First-principles data

PtCoAl (space group C2/m, #12)
functional: MACE-MPA-0 (machine-learned potential)
incompressibility: 192 GPa